First-principles data

According to optB86b-vdW, a parallel bilayer of GaSe in AbbA BccB stacking (under a vertical pressure of 4 GPa, sites lettered from the bottom, anions in capitals) (remark: not checked against measurements) has a valence band maximum relative to the vacuum above of -5.416 eV and a conduction band minimum relative to the vacuum above of -4.207 eV.